Within HSE, Hf5 Se4 (space group I4/m) is found to have a formation energy per atom of -1.05 eV atom⁻¹. Al8As3Sb5 (space group R3m) (R3m order with 38% unlike pairs) was studied in MACE-MPA-0 (machine-learned potential), where its formation energy per atom equals -0.25 eV atom⁻¹.